Calculated properties

amorphous InGaZnO4 of low density (5.53 g/cm³), O atom (bonded to 1 In and 3 Zn; 2.75 Å from the defect) at an O vacancy holding two H (charge +2; as one H on metal and a hydroxyl; the missing O was bonded to 1 In, 1 Ga and 1 Zn; nearest metals Zn at 1.9 Å, In at 2.1 Å, Ga at 2.7 Å, Zn at 3.4 Å and Zn at 3.4 Å) by r2SCAN meta-GGA (remark: not checked against measurements; a learned potential made the glass; without the cell's charged background, about 0.2 eV higher per unit of positive charge; with the core hole its sign may differ) -> initial-state O 1s binding-energy shift (relative to its element's mean in the defect-free film) 0.03 eV, initial-state O 1s binding-energy shift (relative to the same atom without the defect) 0.07 eV
amorphous In-Ga-Zn oxide (In:Ga:Zn = 1:1:4), O atom (bonded to 1 In, 1 Ga and 1 Zn; 3.09 Å from the defect) at interstitial H (charge -1; as H on metal; nearest metals Zn at 1.7 Å, In at 2.0 Å, Zn at 2.4 Å, Zn at 3.1 Å and Ga at 3.3 Å) by r2SCAN meta-GGA (remark: not checked against measurements; a learned potential made the glass; usually not the lowest form at this charge; without the cell's charged background, about 0.2 eV higher per unit of positive charge; with the core hole its sign may differ) -> initial-state O 1s binding-energy shift (relative to its element's mean in the defect-free film) -0.38 eV, initial-state O 1s binding-energy shift (relative to the same atom without the defect) 0.07 eV
amorphous InGaZnO_x (In/Ga/Zn molar ratio 5/1/6), O atom (bonded to 1 In and 3 Zn; 3.51 Å from the defect) at an O vacancy holding one H (charge -1; as H on metal; the missing O was bonded to 1 In, 1 Ga and 2 Zn; nearest metals Zn at 1.9 Å, Ga at 1.9 Å, In at 2.2 Å, Zn at 2.3 Å and Zn at 3.4 Å) by r2SCAN meta-GGA (remark: not checked against measurements; a learned potential made the glass; it may ionize in a larger cell; metals trap two of the electrons, and in HSE06 such forms are almost never as stable as charge +1; without the cell's charged background, about 0.2 eV higher per unit of positive charge; with the core hole its sign may differ) -> initial-state O 1s binding-energy shift (relative to its element's mean in the defect-free film) -0.22 eV, initial-state O 1s binding-energy shift (relative to the same atom without the defect) -0.20 eV
amorphous InGaZnO_x (In/Ga/Zn molar ratio 2/1/1), O atom (bonded to 4 In; 2.78 Å from the defect) at an O vacancy holding two H (charge 0; as two H on metals; the missing O was bonded to 1 In, 1 Ga and 1 Zn; nearest metals Zn at 1.5 Å, Ga at 2.0 Å, In at 2.2 Å, Ga at 2.8 Å and Zn at 3.7 Å) by r2SCAN meta-GGA (remark: not checked against measurements; a learned potential made the glass; with the core hole its sign may differ) -> initial-state O 1s binding-energy shift (relative to its element's mean in the defect-free film) -0.05 eV, initial-state O 1s binding-energy shift (relative to the same atom without the defect) -0.06 eV
amorphous indium-zinc oxide (1:2 In:Zn), O atom (bonded to 1 In and 3 Zn; 3.67 Å from the defect) at an O vacancy (charge +2; the missing O was bonded to 3 In and 2 Zn; nearest metals Zn at 2.2 Å, In at 2.4 Å, In at 2.4 Å, Zn at 2.4 Å and In at 2.6 Å) by r2SCAN meta-GGA (remark: not checked against measurements; a learned potential made the glass; without the cell's charged background, about 0.2 eV higher per unit of positive charge; with the core hole its sign may differ) -> initial-state O 1s binding-energy shift (relative to its element's mean in the defect-free film) -0.06 eV, initial-state O 1s binding-energy shift (relative to the same atom without the defect) 0.10 eV
amorphous indium-zinc oxide (2:1 In:Zn), O atom (bonded to 3 In and 1 Zn; 2.73 Å from the defect) at an O vacancy holding one H (charge -1; as H on metal; the missing O was bonded to 3 In and 1 Zn; nearest metals Zn at 1.8 Å, In at 1.8 Å, In at 2.2 Å, Zn at 2.9 Å and In at 3.2 Å) by r2SCAN meta-GGA (remark: not checked against measurements; a learned potential made the glass; it may ionize in a larger cell; metals trap two of the electrons, and in HSE06 such forms are almost never as stable as charge +1; without the cell's charged background, about 0.2 eV higher per unit of positive charge; with the core hole its sign may differ) -> initial-state O 1s binding-energy shift (relative to its element's mean in the defect-free film) -0.10 eV, initial-state O 1s binding-energy shift (relative to the same atom without the defect) 0.03 eV
amorphous In-Ga-Zn oxide (In:Ga:Zn = 4:2:3), O atom (bonded to 2 In and 1 Ga; 2.63 Å from the defect) at interstitial H (charge -1; as H on metal; nearest metals In at 1.8 Å, In at 2.0 Å, Ga at 2.1 Å, In at 2.6 Å and In at 3.5 Å) by r2SCAN meta-GGA (remark: not checked against measurements; a learned potential made the glass; usually not the lowest form at this charge; without the cell's charged background, about 0.2 eV higher per unit of positive charge; with the core hole its sign may differ) -> initial-state O 1s binding-energy shift (relative to its element's mean in the defect-free film) -0.23 eV, initial-state O 1s binding-energy shift (relative to the same atom without the defect) -0.28 eV
amorphous Ga2O3, O atom (bonded to 3 Ga; 3.82 Å from the defect) at an O vacancy holding one H (charge -1; as H on metal; the missing O was bonded to 4 Ga; nearest metals Ga at 1.2 Å, Ga at 1.5 Å, Ga at 3.2 Å, Ga at 3.4 Å and Ga at 3.4 Å) by r2SCAN meta-GGA (remark: not checked against measurements; a learned potential made the glass; metals trap two of the electrons, and in HSE06 such forms are almost never as stable as charge +1; without the cell's charged background, about 0.2 eV higher per unit of positive charge; with the core hole its sign may differ) -> initial-state O 1s binding-energy shift (relative to its element's mean in the defect-free film) 0.50 eV, initial-state O 1s binding-energy shift (relative to the same atom without the defect) -0.02 eV